DFT results

formula & case & functional & shortest Mn-Mo distance from the solute [Å] & Bader charge of the Mn solute [e] & Hirshfeld magnetic moment of the Mn solute [μB] & Voronoi volume of the Mn solute [Å³] \\
\hline
Mn at the Σ3 (111)[1-10] symmetric tilt grain boundary in bcc Mo & most stable site, one solute atom per 0.69 nm² & r2SCAN & 2.39 & -0.19 & 2.17 & 14.4 \\